Computed values

Compound; Case; Theory; Remark; Ionic polarization from formal charges [μC/cm²]
(Ca, Hf) co-substituted perovskite SrTiO3 (6 Ca on Sr sites and 6 Hf on Ti sites per 8 formula units); stress-free P1 structure, one SQS configuration, axes of the pseudocubic cell with a ≤ b ≤ c; r²SCAN+rVV10; "not checked against measurements; the perovskite cell's tilts and polarity may come from its cation order; the cell is polar, so this may be a frozen ferroelectric's response; omits the quantum motion that keeps real SrTiO3 non-polar; includes local shifts around the defects"; 7.9
(Sr, Hf) co-substituted perovskite CaTiO3 (1 Sr on Ca sites and 1 Hf on Ti sites per 8 formula units); stress-free P1 structure, one SQS configuration, axes of the pseudocubic cell with a ≤ b ≤ c; DFT (LDA); "not checked against measurements; the perovskite cell's tilts and polarity may come from its cation order; the cell is polar, so this may be a frozen ferroelectric's response; includes local shifts around the defects"; 5.9
SrZrO3 perovskite with 2 Ta on Zr sites and 1 strontium vacancy per 8 f.u.; most stable configuration found, fully relaxed, P1 symmetry, pseudocubic a ≤ b ≤ c; DFT (LDA); "not checked against measurements; the cell is polar, so this may be a frozen ferroelectric's response; includes local shifts around the defects"; 4.6
KTaO3 (perovskite); (110) film at -2% biaxial strain, space group Cmmm, pseudocubic axes a ≤ b; r²SCAN+rVV10; "not checked against measurements; functionals disagree on whether it's polar; the soft mode is very sensitive to the pseudopotentials"; 0.0
(Nd, Ta) co-doped rutile TiO2 with 1 Nd and 1 Ta on Ti sites in 16 formula units; lowest-energy configuration found, relaxed to zero stress, space group Cm, parent rutile axes with a ≤ b; DFT (LDA); "not checked against measurements; the rutile cell is partly reconstructed; the rutile cell can't hold a distortion that may lower it; the cell is polar, so this may be a frozen ferroelectric's response; undoped rutile TiO2 comes out much too soft; includes local shifts around the defects"; 10.4
(La, Sc) co-substituted perovskite BaTiO3 (4 La on Ba sites and 4 Sc on Ti sites per 8 formula units); disorder modeled by one SQS, zero external stress, Cc space group, a ≤ b ≤ c in pseudocubic notation; r²SCAN+rVV10; "not checked against measurements; the cell is polar, so this may be a frozen ferroelectric's response; includes local shifts around the defects"; 15.1